Calculated properties

gaseous AlMe2(AsH3), name: (arsine)dimethylaluminium by G0W0@ωB97X-D3(BJ)//ωB97X-D3(BJ) (remark: not checked against measurements) => vertical ionization energy from occupied level 13 (counted from the HOMO, degenerate levels as one) 21.7 eV